Calculated properties

| crystal | space group | method | NN Sr–Ga separation [Å] | NN Sr–Zn separation [Å] | NN Sr–Sr separation [Å] |
|---|---|---|---|---|---|
| intermetallic Sr6ZnGa | I4/mmm, #139 | r²SCAN | 3.38 | 3.38 | 3.69 |